Calculated properties

When [Au(NO₃)(H₂O)] = [Au(NO₃)(OH)]⁻ + H⁺ in aqueous solution (ligand, in any protonation state: nitrate) is calculated with ωB97M-V/SMD//B3LYP-D4 with 12 explicit outer waters (remark: this method missed its lab check; the method's mean absolute error on like measurements is 1.6 log units), the pK_a at 25 °C is 5.2 and the ΔG° of reaction at 25 °C is 29.7 kJ/mol.
When the aqueous-phase conversion of [Co(C₄H₄O₆)(H₂O)₄]⁺ to [Co(C₄H₃O₆)(H₂O)₃] with release of H₂O and H⁺ (ligand, in any protonation state: L-tartrate) is calculated with r2SCAN-D4/SMD//B3LYP-D4 with 12 explicit outer waters (remark: the same calculation in ωB97M-V/SMD missed its lab check; the method's mean absolute error on like measurements is 2.6 log units), the pK_a at 25 °C is 0.7.
We ran ωB97M-V/C-PCM//B3LYP-D4 with no outer waters and a literature proton hydration energy on [Hg(C₃H₃O₄)(OH)(H₂O)₂] = [Hg(C₃H₂O₄)(OH)(H₂O)]⁻ + H₂O + H⁺ in water (ligand, in any protonation state: malonate) (remark: the same calculation in ωB97M-V/SMD missed its lab check) and found that its pK_a at 25 °C is 3.9.
When the aqueous-phase deprotonation reaction [Ce(HO₂)₂(H₂O)₅]²⁺ → [Ce(HO₂)(O₂)(H₂O)₅]⁺ + H⁺ (ligand, in any protonation state: peroxide) is calculated with ωB97M-V/C-PCM//B3LYP-D4 with no outer waters and a literature proton hydration energy (remark: the same calculation in ωB97M-V/SMD missed its lab check), the pK_a at 25 °C is -9.3.
We ran PBE0-D3(BJ)/SMD//B3LYP-D4 with 12 explicit outer waters on the aqueous equilibrium [Sn(H3SiO4)(H2O)3]⁺ ⇌ [Sn(H3SiO4)(OH)(H2O)2] + H⁺ (ligand, in any protonation state: silicate) (remark: the same calculation in ωB97M-V/SMD missed its lab check; the method's mean absolute error on like measurements is 2.2 log units) and found that its pK_a at 25 °C is 3.0.
When [Pd(C₂O₄)(H₂O)₂] = [Pd(C₂O₄)(OH)(H₂O)]⁻ + H⁺ in aqueous solution (ligand, in any protonation state: oxalate) is calculated with DLPNO-CCSD(T)/CBS//B3LYP-D4 plus ωB97M-V/SMD solvation with no outer waters and a literature proton hydration energy (remark: the same calculation in ωB97M-V/SMD missed its lab check; the method's mean absolute error on like measurements is 4.4 log units), the pK_a at 25 °C is 6.9.
We ran r2SCAN-D4/SMD//B3LYP-D4 with no outer waters and a literature proton hydration energy on [Ru(C₃H₂O₄)₂(H₂O)₂]⁻ = [Ru(C₃H₂O₄)₂(OH)(H₂O)]²⁻ + H⁺ (aqueous) (ligand, in any protonation state: malonate) (remark: the same calculation in ωB97M-V/SMD missed its lab check; the method's mean absolute error on like measurements is 4.0 log units) and found that its pK_a at 25 °C is 5.4.
When the aqueous equilibrium [Cd(C6H5O7)(H2O)5]⁻ ⇌ [Cd(C6H5O7)(OH)(H2O)]²⁻ + 3 H2O + H⁺ (ligand, in any protonation state: citrate) is calculated with PBE0-D3(BJ)/SMD//B3LYP-D4 with no outer waters and a literature proton hydration energy (remark: the same calculation in ωB97M-V/SMD missed its lab check; the method's mean absolute error on like measurements is 4.1 log units), the pK_a at 25 °C is 10.6.
We ran r2SCAN-D4/SMD//B3LYP-D4 with no outer waters and a literature proton hydration energy on the acid dissociation [Ru(NO₃)₂(H₂O)₄]⁺ ⇌ [Ru(NO₃)₂(OH)(H₂O)₃] + H⁺ in water (ligand, in any protonation state: nitrate) (remark: the same calculation in ωB97M-V/SMD missed its lab check; the method's mean absolute error on like measurements is 4.0 log units) and found that its pK_a at 25 °C is -2.4.
When the acid dissociation [Mg(C₄H₅O₆)(H₂O)₅]⁺ ⇌ [Mg(C₄H₄O₆)(H₂O)₅] + H⁺ in water (ligand, in any protonation state: L-tartrate) is calculated with r2SCAN-D4/SMD//B3LYP-D4 with 12 explicit outer waters (remark: the same calculation in ωB97M-V/SMD missed its lab check; the method's mean absolute error on like measurements is 2.6 log units), the pK_a at 25 °C is -2.4.
We ran LC-ωPBE-D3(BJ)/SMD//B3LYP-D4 with no outer waters and a literature proton hydration energy on the aqueous equilibrium [Pb(C4H5O6)(H2O)4]⁺ ⇌ [Pb(C4H4O6)(H2O)] + 3 H2O + H⁺ (ligand, in any protonation state: L-tartrate) (remark: the same calculation in ωB97M-V/SMD missed its lab check; the method's mean absolute error on like measurements is 4.1 log units) and found that its pK_a at 25 °C is -2.5.
When the aqueous-phase conversion of [Cr(C₄H₄O₆)(H₂O)₄]⁺ to [Cr(C₄H₃O₆)(H₂O)₃] with release of H₂O and H⁺ (ligand, in any protonation state: L-tartrate) is calculated with ωB97M-V/C-PCM//B3LYP-D4 with no outer waters and a literature proton hydration energy (remark: the same calculation in ωB97M-V/SMD missed its lab check), the pK_a at 25 °C is -4.3.
We ran PBE0-D3(BJ)/SMD//B3LYP-D4 with 12 explicit outer waters on the acid dissociation [Zn(CH₂N₅)₂(H₂O)₄] ⇌ [Zn(CH₂N₅)₂(OH)(H₂O)]⁻ + H⁺ + 2 H₂O in water (ligand, in any protonation state: 5-aminotetrazolate) (remark: the same calculation in ωB97M-V/SMD missed its lab check; the method's mean absolute error on like measurements is 2.2 log units) and found that its pK_a at 25 °C is 4.7.
We ran PBE0-D3(BJ)/SMD//B3LYP-D4 with no outer waters and a literature proton hydration energy on the aqueous-phase reaction B(C₂H₃O₂)(OH)₂ + H₂O → B(C₂H₃O₂)(OH)₃⁻ + H⁺ (ligand, in any protonation state: acetate) (remark: the same calculation in ωB97M-V/SMD missed its lab check; the method's mean absolute error on like measurements is 4.1 log units) and found that its pK_a at 25 °C is 7.1.
When the aqueous-phase conversion of [Cd(C₄H₅O₆)(H₂O)₆]⁺ to [Cd(C₄H₄O₆)(H₂O)₅] with release of H₂O and H⁺ (ligand, in any protonation state: L-tartrate) is calculated with ωB97M-V/SMD//B3LYP-D4 with no outer waters and a literature proton hydration energy (remark: this method missed its lab check; the method's mean absolute error on like measurements is 4.1 log units), the pK_a at 25 °C is -1.2 and the ΔG° of reaction at 25 °C is -6.6 kJ/mol.
When the dissociation of [Hf(C₂O₄)(H₂O)₆]²⁺ into [Hf(C₂O₄)(OH)(H₂O)₄]⁺, H₂O and H⁺ in water (ligand, in any protonation state: oxalate) is calculated with ωB97M-V/C-PCM//B3LYP-D4 with no outer waters and a literature proton hydration energy (remark: the same calculation in ωB97M-V/SMD missed its lab check), the pK_a at 25 °C is -11.0.
We ran LC-ωPBE-D3(BJ)/SMD//B3LYP-D4 with no outer waters and a literature proton hydration energy on the aqueous-phase deprotonation reaction [Co(C₂H₄NO₂)(H₂O)₄]²⁺ → [Co(C₂H₄NO₂)(OH)(H₂O)₃]⁺ + H⁺ (ligand, in any protonation state: glycinate) (remark: the same calculation in ωB97M-V/SMD missed its lab check; the method's mean absolute error on like measurements is 4.1 log units) and found that its pK_a at 25 °C is 1.2.
When [WO₂(C₂H₃O₂)(OH)(H₂O)₂] = [WO₂(C₂H₃O₂)(OH)₂(H₂O)]⁻ + H⁺ in aqueous solution (ligand, in any protonation state: acetate) is calculated with ωB97M-V/SMD//B3LYP-D4 with 12 explicit outer waters plus a DLPNO-CCSD(T) correction found without them (remark: the same calculation in ωB97M-V/SMD missed its lab check; the method's mean absolute error on like measurements is 1.9 log units), the pK_a at 25 °C is 4.9.